Computed values

Within HSE06, a (100) slab of BaPd2GaSb (P4/nmm) (9.3-Å-thick slab) (remark: doubtful: it includes the strain energy of another functional's geometry) is found to have a surface energy of 0.71 J/m2.
Within r²SCAN, a (001) slab of TiGe (Cmcm) (16.5-Å-thick slab) is found to have a surface energy of 1.50 J/m2.